{"formula": "Ag₂ZnSnS₄", "sg": "I4̄, #82", "case": "P = 2 GPa", "xc": "LC-ωPBE", "volume [Å³ per atom]": 21.8}
{"formula": "ordered Mg₀.₂Zn₀.₈Se₀.₂Te₀.₈", "sg": "Imm2, #44", "xc": "DFT (PBEsol)", "volume [Å³ per atom]": 27.7}
{"formula": "AgGeSb", "sg": "P63mc", "xc": "MACE-MPA-0 (machine-learned potential)", "volume [Å³ per atom]": 24.4}
{"formula": "ordered Al₀.₂₅Ga₀.₇₅P₀.₅Sb₀.₅", "sg": "Pm, #6", "xc": "DFT (r2SCAN)", "volume [Å³ per atom]": 24.4}